With r²SCAN, we obtain for ordered Zn0.4Hg0.6Te [I-4m2] a mean atomic volume of 32.6 Å^3/atom. Calculations on Na2La2AsCl5 [I4/mmm] with PBEsol+D3(BJ) yield a ΔEf of -1.91 eV atom⁻¹. With TASK, we obtain for LaY4ScO9 [Cm] an electron effective mass of 1.46 m_0. With HSE, we obtain for CsInMo2O8 [P-3m1] (+1.2% uniaxial strain along [11-20]) a mean transverse strain ε_trans of -0.371 %.